Calculated properties

* rhombohedral Y2GeBr2 (R-3m): MS2 (remark: doubtful: the gap is so narrow that the bands may be inverted) hole effective mass m_h* harmonically averaged over directions 0.542 m₀
* orthorhombic ordered Mg0.4Zn0.6Se0.8Te0.2 (Imm2): DFT (LDA) (remark: doubtful) hole effective mass m_h* harmonically averaged over directions 0.614 m₀
* SrCaMgAsSb (Cmc21): DFT (r2SCAN) (remark: doubtful: two programs disagree under PBEsol) hole effective mass m_h* harmonically averaged over directions 0.693 m₀
* orthorhombic Li2CdGeS2Te2 (Fmm2): hybrid DFT (HSE06) (remark: doubtful) hole effective mass m_h* harmonically averaged over directions 0.616 m₀
* monoclinic MgBe3H4F4 (C2): r2SCAN+D3(BJ)-ATM hole effective mass m_h* harmonically averaged over directions 4.097 m₀
* rhombohedral CaZn3Se3Te (R3m): vdW-DF3-opt2 hole effective mass m_h* harmonically averaged over directions 0.249 m₀
* monoclinic SbNSe (P21/c): PBEsol+D3 (remark: doubtful: the cell isn't fully relaxed) hole effective mass m_h* harmonically averaged over directions 0.158 m₀
* monoclinic tin titanium oxide (SnTiO3) (P21/m): DFT (PBEsol) hole effective mass m_h* harmonically averaged over directions 1.200 m₀, G_H 28.37 GPa, Hill-averaged Young's modulus 70.55 GPa, Poisson's ratio from the Hill-averaged bulk and shear moduli 0.243, longitudinal sound velocity v_l (polycrystalline) 4.072 km/s
* cubic cesium sodium arsenide (CsNa2As) (Fm-3m): WC hole effective mass m_h* harmonically averaged over directions 0.182 m₀
* orthorhombic ordered YIn0.5Ga0.5N2 (Amm2): r2SCAN+D3(BJ) hole effective mass m_h* harmonically averaged over directions 1.689 m₀, Γ-point frequency of the computational cell's topmost phonon branch 603.8 1/cm
* monoclinic BaPdS2O6 (C2/c): vdW-DF3-opt2 hole effective mass m_h* harmonically averaged over directions 1.961 m₀
* monoclinic cesium rubidium gold antimonide (CsRbAuSb) (P21/m): SCAN+rVV10 hole effective mass m_h* harmonically averaged over directions 1.150 m₀
* rhombohedral Cs2PbSe2O8 (R-3m): WC hole effective mass m_h* harmonically averaged over directions 2.749 m₀
* monoclinic Na2CdGeSe3S (Cm): vdW-DF3-opt1 hole effective mass m_h* harmonically averaged over directions 0.777 m₀, Na2CdGeSe4–Na2CdGeS4 mixing energy (I-42m endmembers as reference) 2.848 meV/atom
* monoclinic lithium vanadium oxide (Li5VO5) (C2/m): vdW-DF-cx (remark: doubtful) hole effective mass m_h* harmonically averaged over directions 1.515 m₀
* tetragonal MgBeSi2P4 (I-4): PBEsol+D3(BJ) hole effective mass m_h* harmonically averaged over directions 0.367 m₀
* orthorhombic strontium tin selenide (Sr3SnSe4) (Cmmm): DFT (PBEsol) hole effective mass m_h* harmonically averaged over directions 0.664 m₀, G_H 27.74 GPa, Hill-averaged Young's modulus 69.71 GPa, Poisson's ratio from the Hill-averaged bulk and shear moduli 0.256, longitudinal sound velocity v_l (polycrystalline) 4.134 km/s
* trigonal francium cesium silver telluride (FrCsAg2Te2) (P-3m1): DFT (PBEsol) hole effective mass m_h* harmonically averaged over directions 0.116 m₀, G_H 14.76 GPa, Hill-averaged Young's modulus 37.43 GPa, elastic stiffness coefficient c11 63.28 GPa, elastic stiffness coefficient c12 29.44 GPa
* tetragonal strontium bismuth oxide (Sr5Bi2O2) (P4/mmm): DFT (PBEsol) hole effective mass m_h* harmonically averaged over directions 0.166 m₀, G_H 25.98 GPa, Hill-averaged Young's modulus 65.56 GPa, elastic stiffness coefficient c11 72.63 GPa, elastic stiffness coefficient c12 48.03 GPa, elastic stiffness coefficient c13 21.59 GPa
* LiInTe2 (P3m1): WC hole effective mass m_h* harmonically averaged over directions 0.372 m₀
* tetragonal copper scandium aluminum selenide (Cu2ScAlSe4) (I-42m): TASK hole effective mass m_h* harmonically averaged over directions 1.300 m₀
* tetragonal Cs5CuO2Te (P4/mmm): PBEsol+U (remark: doubtful) hole effective mass m_h* harmonically averaged over directions 1.786 m₀
* triclinic AuN2Te (P-1): rVV10 (remark: doubtful) hole effective mass m_h* harmonically averaged over directions 1.746 m₀
* monoclinic BaYBS4 (C2/m): EV93 hole effective mass m_h* harmonically averaged over directions 0.891 m₀
* tetragonal lithium zinc gallium oxide (LiZn2GaO4) (I-42m): DFT (r2SCAN) hole effective mass m_h* harmonically averaged over directions 0.870 m₀
* tetragonal lithium cadmium indium telluride (LiCd2InTe4) (I-42m): AM05 hole effective mass m_h* harmonically averaged over directions 0.329 m₀
* MgGa2GeN4 (I-42m): DFT (r2SCAN) hole effective mass m_h* harmonically averaged over directions 0.559 m₀
* orthorhombic Zn3Se2Te (Imm2): AM05 hole effective mass m_h* harmonically averaged over directions 0.210 m₀
* trigonal sodium indium tin fluoride (NaInSnF6) (P312): DFT (LDA) hole effective mass m_h* harmonically averaged over directions 1.198 m₀
* K2CaMgAs2 (P-4m2): DFT (PBEsol) (remark: doubtful) hole effective mass m_h* harmonically averaged over directions 2.118 m₀
* monoclinic Cs4H4TeSSe2 (Cm): DFT (LDA) (remark: doubtful) hole effective mass m_h* harmonically averaged over directions 0.865 m₀
* tetragonal ordered Cs0.5K0.5MgSb (P4mm): DFT (LDA) hole effective mass m_h* harmonically averaged over directions 0.453 m₀